Simulation summary

Calculations on AcGeTe4 (space group Pmn21) with r2SCAN+D4 yield a theoretical density of 6.89 g cm⁻³, an energy relative to competing phases of 29 meV per atom and a DOS at E_F of 0.14 per eV per atom.
Calculations on YbThNi2Sn (space group Imm2) with DFT-r2SCAN yield a theoretical density of 10.38 g cm⁻³, an energy relative to competing phases of 72 meV per atom, a cohesive energy of 4.63 eV atom⁻¹ and a DOS at E_F of 0.68 per eV per atom.
As measured, Mg2NiH4 (C2/c) has a density of 2.72 g/cm³. Calculations on Mg2NiH4 (dimagnesium nickel tetrahydride) (space group I41/a) with DFT-r2SCAN yield a theoretical density of 2.33 g cm⁻³, an energy relative to competing phases of 30 meV per atom and a cohesive energy of 2.76 eV atom⁻¹.
Experiment gives SrZnSi (P63/mmc) a density of 4.13 g/cm³ (Ni2In type, direct density measurement). Calculations on SrZnSi (space group P63/mmc) with DFT-r2SCAN yield a theoretical density of 4.21 g cm⁻³ and a DOS at E_F of 0.18 per eV per atom.
Calculations on CsOH (caesium hydroxide) (space group Cmc21) with DFT-r2SCAN yield a theoretical density of 4.47 g cm⁻³, an energy relative to competing phases of -166 meV per atom and a cohesive energy of 3.36 eV atom⁻¹.
Calculations on ThRhP (space group I41md) with DFT-r2SCAN yield a theoretical density of 10.19 g cm⁻³, an energy relative to competing phases of -35 meV per atom, a cohesive energy of 6.36 eV atom⁻¹ and a DOS at E_F of 0.55 per eV per atom.
Calculations on RbBrCl4 (space group C2/m) with r2SCAN+rVV10 yield a theoretical density of 2.80 g cm⁻³, an energy relative to competing phases of 26 meV per atom and a cohesive energy of 2.15 eV atom⁻¹.
Calculations on KNiPo2 (space group R-3m) with DFT-r2SCAN yield a theoretical density of 7.06 g cm⁻³, an energy relative to competing phases of 180 meV per atom, a cohesive energy of 2.78 eV atom⁻¹ and a DOS at E_F of 0.39 per eV per atom.